Q: What does DD-r²SCAN give for interstitial Ta in monoclinic HfO2 (P21/c) (net spin 0 μB at charge +5 and 1 μB at charge +4) (remark: the same atoms are lower as another defect; an unsure charge correction; the host also self-traps holes; such values missed their lab check)?
A: The full width at half maximum of the emission band at 0 K for hole capture at charge +4 is 0.51 eV.